Simulation summary

With vdW-DF3-opt2, we obtain for the (100) surface of Ti7Rh [Immm] (7.7 Å film) (remark: doubtful: it includes the strain energy of another functional's geometry) a surface energy of 2.18 J/m^2.